r2SCAN run on SrPdSn (Pnma) finished: elastic stiffness constant C44 = 37.3 GPa, elastic stiffness constant C55 = 21.6 GPa, elastic stiffness constant C66 = 21.0 GPa
r²SCAN+U+rVV10 run on CaCo2Mn4O12 (P1) finished: elastic stiffness constant C11 = 340 GPa, elastic stiffness constant C12 = 82.3 GPa, elastic stiffness constant C13 = 28.0 GPa, elastic stiffness constant C22 = 339 GPa, elastic stiffness constant C23 = 28.6 GPa, elastic stiffness constant C33 = 82.1 GPa
r2SCAN run on La2Au5Al5 (Pmmm) finished: elastic stiffness constant C44 = 46.3 GPa, elastic stiffness constant C55 = 55.4 GPa, elastic stiffness constant C66 = 54.4 GPa
r2SCAN run on Y2MgAl (P4/mmm) finished: elastic stiffness constant C11 = 124 GPa, elastic stiffness constant C12 = -1.0 GPa, elastic stiffness constant C13 = 44.8 GPa, elastic stiffness constant C33 = 78.2 GPa, elastic stiffness constant C44 = 63.5 GPa, elastic stiffness constant C66 = 19.8 GPa
r2SCAN run on MnPd6Cu2 (C2/m) finished: elastic stiffness constant C44 = 81.9 GPa, elastic stiffness constant C55 = 44.7 GPa, elastic stiffness constant C66 = 89.1 GPa, elastic stiffness constant C15 = 29.2 GPa, elastic stiffness constant C25 = -6.2 GPa, elastic stiffness constant C35 = -27.4 GPa
r²SCAN+rVV10 run on Cu(IO3)2·2H2O (P21/c) finished: elastic stiffness constant C46 = -3.4 GPa
r²SCAN+U run on Sr3YCr2O8 (P1) finished: elastic stiffness constant C11 = 235 GPa, elastic stiffness constant C12 = 81.2 GPa, elastic stiffness constant C13 = 94.2 GPa, elastic stiffness constant C22 = 231 GPa, elastic stiffness constant C23 = 87.2 GPa, elastic stiffness constant C33 = 273 GPa
r2SCAN run on CaPd4In2Ga (R-3m) finished: elastic stiffness constant C11 = 173 GPa, elastic stiffness constant C12 = 93.7 GPa, elastic stiffness constant C13 = 60.4 GPa, elastic stiffness constant C33 = 47.8 GPa, elastic stiffness constant C44 = 19.4 GPa, elastic stiffness constant C14 = -3.7 GPa
r2SCAN run on SrBiO3 (C2/c) finished: elastic stiffness constant C46 = 5.8 GPa
r²SCAN+rVV10 run on BaSiTe3 (P-1) finished: elastic stiffness constant C45 = -1.1 GPa, elastic stiffness constant C46 = -3.7 GPa, elastic stiffness constant C56 = 1.2 GPa
r²SCAN+rVV10 run on SrYAgSe3 (Cmcm) finished: elastic stiffness constant C44 = 3.0 GPa, elastic stiffness constant C55 = 27.7 GPa, elastic stiffness constant C66 = 37.9 GPa
r²SCAN+rVV10 run on Mg10PtBi4 (I4/m) finished: elastic stiffness constant C11 = 73.8 GPa, elastic stiffness constant C12 = 25.5 GPa, elastic stiffness constant C13 = 28.7 GPa, elastic stiffness constant C33 = 69.9 GPa, elastic stiffness constant C44 = 28.3 GPa, elastic stiffness constant C66 = 27.3 GPa
r²SCAN+rVV10 run on ordered Mg0.5Hg0.5Se (C2/m) finished: elastic stiffness constant C44 = 11.8 GPa, elastic stiffness constant C55 = 22.0 GPa, elastic stiffness constant C66 = 16.2 GPa, elastic stiffness constant C15 = 18.0 GPa, elastic stiffness constant C25 = 4.9 GPa, elastic stiffness constant C35 = 34.4 GPa
r²SCAN+rVV10 run on ordered SrTe0.25Se0.75 (P2/c) finished: elastic stiffness constant C44 = 36.8 GPa, elastic stiffness constant C55 = 36.9 GPa, elastic stiffness constant C66 = 29.0 GPa, elastic stiffness constant C15 = -11.5 GPa, elastic stiffness constant C25 = 11.3 GPa, elastic stiffness constant C35 = 0.1 GPa
r²SCAN+rVV10 run on Y8GeSi3Te4 (R-3m) finished: elastic stiffness constant C11 = 119 GPa, elastic stiffness constant C12 = 33.6 GPa, elastic stiffness constant C13 = 43.2 GPa, elastic stiffness constant C33 = 111 GPa, elastic stiffness constant C44 = 54.6 GPa, elastic stiffness constant C14 = -17.4 GPa
r²SCAN+U run on MnMoF5 (C2/c) (remark: elastically unstable) finished: elastic stiffness constant C44 = 1.2 GPa, elastic stiffness constant C55 = 47.2 GPa, elastic stiffness constant C66 = 5.2 GPa, elastic stiffness constant C15 = 45.5 GPa, elastic stiffness constant C25 = -17.8 GPa, elastic stiffness constant C35 = -12.7 GPa
r2SCAN run on Ti3PdAl2 (Cmmm) finished: elastic stiffness constant C44 = 99.0 GPa, elastic stiffness constant C55 = 105 GPa, elastic stiffness constant C66 = 99.6 GPa
r2SCAN run on BaPd2Al (R-3m) finished: elastic stiffness constant C11 = 99.3 GPa, elastic stiffness constant C12 = 48.5 GPa, elastic stiffness constant C13 = 37.5 GPa, elastic stiffness constant C33 = 84.3 GPa, elastic stiffness constant C44 = 17.2 GPa, elastic stiffness constant C14 = 1.1 GPa
r2SCAN run on Sr3CaMg (C2/m) finished: elastic stiffness constant C46 = -1.0 GPa
r2SCAN run on FeTi3S6 (P-31c) finished: elastic stiffness constant C11 = 125 GPa, elastic stiffness constant C12 = 41.7 GPa, elastic stiffness constant C13 = 42.8 GPa, elastic stiffness constant C33 = 146 GPa, elastic stiffness constant C44 = 45.7 GPa, elastic stiffness constant C15 = 11.4 GPa
r²SCAN+U run on CrRhAsO6 (P-31c) finished: elastic stiffness constant C11 = 419 GPa, elastic stiffness constant C12 = 190 GPa, elastic stiffness constant C13 = 156 GPa, elastic stiffness constant C33 = 298 GPa, elastic stiffness constant C44 = 163 GPa, elastic stiffness constant C15 = 11.8 GPa
r2SCAN run on BaCaLaBiO6 (P-1) finished: elastic stiffness constant C24 = -9.4 GPa, elastic stiffness constant C25 = -4.1 GPa, elastic stiffness constant C26 = 4.7 GPa, elastic stiffness constant C34 = -9.7 GPa, elastic stiffness constant C35 = 0.1 GPa, elastic stiffness constant C36 = 9.9 GPa
r²SCAN+rVV10 run on C12H17NOZn (P-1) finished: elastic stiffness constant C24 = -0.2 GPa, elastic stiffness constant C25 = 0.6 GPa, elastic stiffness constant C26 = 2.2 GPa, elastic stiffness constant C34 = 0.8 GPa, elastic stiffness constant C35 = -0.1 GPa, elastic stiffness constant C36 = 1.6 GPa
r2SCAN run on WMo3B4 (Imm2) finished: elastic stiffness constant C11 = 586 GPa, elastic stiffness constant C12 = 211 GPa, elastic stiffness constant C13 = 204 GPa, elastic stiffness constant C22 = 586 GPa, elastic stiffness constant C23 = 210 GPa, elastic stiffness constant C33 = 586 GPa